DFT results

Within PBEsol, RuSc3C4(100) surface (Immm) (8.2 Å film) is found to have a density of electronic states g(E) within roughly 0.2 eV on either side of the Fermi level of 0.588 states/eV per atom. Within PBE, C54 TiSi2(001) surface (Fddd) (6.4 Å film) is found to have an E_surf of 1.92 J m⁻². The point defect Fe_Cu in Cu (1 in 27) was studied in PET-OMat-S (machine-learned potential), where its ΔE_sub equals 0.74 eV. Within LDA, MoSnMn2O7 (Cm) is found to have a maximum site-projected spin moment of 4.193 μ_B.